Computed values

Within MACE-MPA-0 (machine-learned potential), SbGa3N2AsP [Cm] is found to have an E_form of -0.02 eV per atom.
Within PBE, CaOsS3 [Pnma] is found to have an E_form of -0.75 eV per atom.